Simulation summary

| formula | system | theory | H–Si bond length at the defect (64-site supercell, single k-point) [angstrom] |
|---|---|---|---|
| aluminium arsenide | Si-on-Al substitution paired with a H interstitial defect (Si_Al–Hᵢ), charge state 0, C_3v symmetry | HSE06 at r²SCAN's lattice | 1.547 |